DFT results

r2SCAN+U run on schafarzikite-type CoSb2O4 finished: net magnetization = 0.00 μ_B/atom
PBE run on orthorhombic LiCN [Pnma] finished: G = 4.5 GPa, tensile modulus = 12 GPa
r²SCAN run on monoclinic Cu2HgS2 [C2] finished: energy above the convex hull of competing phases = 45 meV atom⁻¹
r²SCAN run on GeV5O12 [Cmmm] finished: cell volume per atom = 9.7 A^3/atom